Simulation summary

ωB97M-V//r2SCAN+rVV10 run on Br2 on the fully Si–H terminated Si(111) surface, coverage 0.87 per nm², reacted: split into 2 × Br (on Si), 1 Br-Br bond opened (remark: not checked against measurements; other products may be lower) finished: reaction energy for chemisorption from the gas, with reaction at the surface (negative = exothermic) = -2.05 eV